When an O atom (bonded to 2 In and 1 Zn at 2.07 to 2.27 Å) in a-In-Zn-O (cation ratio In:Zn = 1:1) (no defects, quench #3) is calculated with HSE06 on r²SCAN geometries (remark: such values missed their lab check; a learned potential made the glass; the sign means little, as η is near 1), the oxygen-17 quadrupolar coupling C_Q is 3.88 MHz. We ran LC-ωPBE-D3(BJ)/SMD//B3LYP-D4 with no outer waters and a literature proton hydration energy on the aqueous half-reaction [Cu(OH)3(H2O)] + e⁻ ⇌ [Cu(OH)3(H2O)]⁻ (remark: the same calculation in ωB97M-V/SMD missed its lab check; the method's mean absolute error on like measurements is 0.44 V) and found that its standard reduction potential vs. SHE is 1.30 V. When an unsupported (100) film with a thickness of 1.1 nm, made of Mo (molybdenum) (space group Im-3m, no. 229) (7 atomic layers thick, top surface covered by an ordered nitrogen overlayer at 10.1 atoms nm⁻², T = 300 K, current ∥ [001]) is calculated with RPBE on rescaled r²SCAN geometries (remark: not checked against measurements; for the clean film: functionals differ widely on its moments), the ballistic conductance normalized to the clean-film value in the same crystallographic direction is 0.797. We ran r²SCAN on an O atom (bonded to 2 Ga and 1 Zn; 2.60 Å from the defect) at an O vacancy holding one H (charge -1; as H on metal; the missing O was bonded to 1 In, 2 Ga and 1 Zn; nearest metals Ga at 1.8 Å, Ga at 2.1 Å, In at 2.3 Å, Zn at 2.4 Å and In at 3.7 Å) in InGaZnO4 with an amorphous structure (remark: not checked against measurements; a learned potential made the glass; metals trap two of the electrons, and in HSE06 such forms are almost never as stable as charge +1; without the cell's charged background, about 0.2 eV higher per unit of positive charge; with the core hole its sign may differ) and found that its initial-state O 1s core-level shift (CLS) from the mean O binding energy in the defect-free film is 0.12 eV and its O 1s binding energy shift in the initial-state approximation, relative to the same atom without the defect is 0.55 eV. When the 180° domain wall on (100) in tetragonal BaTiO3 (at -2% biaxial strain across the polar axis) is calculated with r²SCAN+rVV10 (remark: not checked against measurements), the computed VBM–CBM gap (of a single domain, on the supercell's k-mesh) is 2.3 eV, the computed VBM–CBM gap (with the walls, on the supercell's k-mesh) is 2.3 eV, the VBM shift relative to a single domain is 0.00 eV and the conduction band offset relative to a single domain is -0.01 eV. When the reaction HfI4 → HfI3* + I* at a full inhibitor layer of butanethiol (bound by BuSH → C4H9S* + ½ H2; 5.7 per nm²), less one molecule per cell, on pristine Ru(0001) (1.57 nm² slab cell, gas phase at 10 Pa) is calculated with transition-state theory on r²SCAN+rVV10 (remark: not checked against measurements; from a constrained structure, not a true saddle; the top may be a constrained point on the way into the layer; with estimated vibrations), the log10 of the prefactor of the reaction from the adsorbed state in s⁻¹ at 250 °C is 12.7 and the log10 of the rate constant from the adsorbed state in s⁻¹ at 250 °C is -12.7. We ran r²SCAN+rVV10 on CH3F on the TiN(111) surface passivated by a complete layer of NH where the next N layer would be (non-dissociative adsorption, θ = 1.08 nm⁻²) (remark: an idealized termination) and found that its adsorbate net charge from Bader analysis is -0.01 e and its ΔΦ is -0.12 eV. We ran CCSD(T)//ωB97X-D3(BJ) on the gas-phase dissociative electron attachment e⁻ + tBuSH → StBu⁻ + H (parent molecule: tert-butanethiol) (remark: not checked against measurements) and found that its thermodynamic energy threshold E_thr at 0 K is 1.65 eV. When F on O's site next to interstitial H in HfZrO4 (space group Pc) (polar orthorhombic phase, Hf and Zr in alternate (001) planes, charge -1, spin 1/2, on the O site with 1 Hf and 2 Zr at a mean 2.11 Å, about C1 symmetry, nucleus: Zr with 6 O at 2.12 to 2.48 Å, 1 F at 2.15 Å and 1 H at 2.16 Å, with the most spin) is calculated with DD-PBE0 on HSE06 geometries (remark: hardly checked against measurements for such a metal; this charge is never the stable one; much of the isotropic part may be the PAW potential's error; the isotropic part is numerically unsure by about 3 MHz; the orbital term is left out, and may be large; the isotropic part lacks core polarization), the ⁹¹Zr isotropic hyperfine coupling constant is 29.2 MHz. When a ruthenium interstitial in monoclinic hafnia is calculated with r²SCAN with HSE06 band edges (remark: a lower state may be missing), the q_min (lowest stable charge state) is -2 e. We ran r²SCAN on 3C-SiC (F-43m) with B on 3.7% of the Si sites (1.8×10²¹ cm⁻³) (periodic array of neutral dopants, at the undoped r2SCAN lattice) (remark: not checked against measurements) and found that its average relative change in lattice parameter for an unconstrained cell is -0.368 %, its linear lattice strain per unit dopant concentration is -2.05 Å^3 and its computed energy gap change attributable purely to doping-induced lattice strain is -0.007 eV. When the gas-phase oxidative addition of HCl to Rh(CH2CHCH2)(CO)2 to form RhH(CH2CHCH2)Cl(CO)2 is calculated with PW6B95-D3(BJ)//ωB97X-D3(BJ) (remark: the same calculation in ωB97M-V missed its lab check on activation energies), the enthalpy of activation at 298 K (singlet pathway, from separated reactants) is 59.5 kJ/mol.